Calculations on a neutral Mg interstitial in MgCd2S2Se (Cm) (36-atom cell) with LDA yield a calculated largest gap near EF of 0.655 eV and a calculated electronic gap between occupied and empty levels of 0.034 eV. With HSE06+D3(BJ), we obtain for VMoS2Se2 (Cm) a maximum local spin moment of 1.218 μ_B. Calculations on C at the P position (C_P) (next to 2 Ga and 2 In) in In3Ga2P2As3 (Cm) (1 in 6) with MACE-MPA-0 (machine-learned potential) yield a substitutional energy of 2.8 eV. Calculations on Pd3Ag2Sn (Cmmm) with r2SCAN yield a calculated E_gap of 0.0 eV. Calculations on Co3CuAl2 (P3m1) with PET-OMat-S (machine-learned potential) yield a Hill shear modulus of 64.19 GPa, an E_VRH of 167.2 GPa, a C11 of 240.1 GPa, a C12 of 103.8 GPa, a C13 of 73.51 GPa and a C33 of 287.5 GPa. With LDA, we obtain for As at the Se position (As_Se) in Ca2SeTe (P4/mmm) (25% As) (remark: doubtful) a total magnetic moment per cell of 0.000 μ_B. With PBEsol, we obtain for a (100) slab of Y3Pt (Pnma) (3.5 Å film) a surface energy per unit area of 1.3 J m⁻². Calculations on Ti6VMoC6N2 (Pm) with LDA yield a density of states within about 0.4 eV of the Fermi energy of 0.359 states/eV per atom. Calculations on Y2CrAgC (P4/mmm) with r2SCAN yield a cell parameter a of 5.023 Å and a cell parameter along the c axis of 3.888 Å. With N12, we obtain for Pb at the W position (Pb_W) in WPt2 (Immm) (1 in 9) a density of states within about 0.4 eV of the Fermi energy of 0.536 states/eV per atom. Calculations on the (10-11) surface of Ag2Cu3 (R-3m) (4.7 Å film) with vdW-DF-cx yield a WF of 4.4 eV. With r2SCAN+SOC, we obtain for a (100) slab of Li2TlAsS4 (I-42m) (6.6 Å film) a calculated lowest direct band-gap energy E_dir of 2.328 eV. Calculations on Ni substituting for Co in CoIn5 (I4/mcm) (1 in 4) with r2SCAN yield a substitutional energy of -0.7 eV. With r2SCAN+rVV10, we obtain for W substituting for Cr in Cr3Ge (Pm-3n) (1 in 24) a substitutional energy of 0.4 eV. With r2SCAN, we obtain for a (101) slab of LaSc5Zn4 (P4/mmm) (6.5 Å film) a mean NN distance of 2.849 Å, a vertical distance between the film's topmost and bottommost nuclei of 5.665 Å and a shortest interatomic distance d_min of 2.733 Å. With vdW-DF, we obtain for neutral antisite Al on the Ti sublattice (Al_Ti) (next to 1 Ag, 5 Al, 6 Cu and 4 Ti) in Ti4AgCu3Al4 (Amm2) (36-atom cell) a density of states within about 0.4 eV of the Fermi energy of 0.793 states/eV per atom, a DOS spin polarization near EF of -5.34 % and a maximum local spin moment of 1.006 μ_B. Calculations on a free-standing 2D crystal of Mo2Se3Te (C2/m) (1 layer) with r2SCAN+D3(BJ) yield a hole eff. mass (directional harmonic avg.) of 0.649 m_e. Calculations on a neutral Zn vacancy in TaPd9Zn2 (P4/mmm) (48-atom cell) with HSE06 yield a density of states within about 0.4 eV of the Fermi energy of 0.548 states/eV per atom. With optB88-vdW, we obtain for a (100) slab of La2GeS5 (Pbam) (7.7 Å film) (remark: doubtful: it includes the strain energy of another functional's geometry) a surface energy per unit area of 0.7 J m⁻². With HSE06, we obtain for Cd5HgSe3Te3 (P3m1) a calculated largest gap near EF of 0.645 eV and a calculated electronic gap between occupied and empty levels of 0.645 eV. With PBEsol, we obtain for Mn2Fe3Al3 (Immm) an enthalpy of formation of -0.3 eV per atom. With PBEsol, we obtain for a (101) slab of Sc5Zn4Al (P4/mmm) (13.0 Å film) a surface energy per unit area of 1.7 J m⁻². With SCAN+rVV10, we obtain for Li at the Ni position (Li_Ni) in V6PtNi (Pm-3) (1 in 4) a density of states within about 0.4 eV of the Fermi energy of 1.095 states/eV per atom. With AM05, we obtain for Pb substituting for Pt in BaPtN (P42/mmc) (1 in 8) (remark: doubtful: it includes the strain energy of another functional's geometry) a substitutional energy of 3.1 eV.